Simulation summary

DFT-LDA run on Bi2InSbSe6, nanosheet (remark: doubtful) finished: electron affinity = 5.30 eV
DFT (PBEsol) run on gallium monotelluride, nanosheet finished: electron affinity = 3.83 eV
HSE06@PBE run on germanium(II) selenide, nanosheet, at the lattice parameters of GeS finished: electron affinity = 3.24 eV
DFT-LDA run on Mo2SSe3, sheet (remark: doubtful) finished: electron affinity = 4.28 eV
HSE06@PBE run on SnSO4, sheet, +1% biaxial strain in its plane finished: electron affinity = 3.15 eV
DFT (PBEsol) run on Bi, sheet (remark: doubtful: the k-points may have missed a band edge, or a crossing of bands) finished: electron affinity = 3.55 eV
rSCAN run on SnSeTe, nanosheet (remark: doubtful) finished: electron affinity = 5.66 eV
HSEsol run on ordered Sn0.5Ge0.5Se2, nanosheet, biaxially strained in plane by +2.4% finished: electron affinity = 5.58 eV
DFT (PBE) run on Zn2In2O5, nanosheet, at the lattice parameters of Cd2In2O5 finished: electron affinity = 6.33 eV
rVV10 run on ordered W0.5Mo0.5O3, nanosheet (remark: doubtful) finished: electron affinity = 7.33 eV
MS2 run on SnO, sheet finished: electron affinity = 2.50 eV
DFT (r2SCAN) run on Hf3TiS8, sheet, -2% biaxial strain in its plane finished: electron affinity = 5.61 eV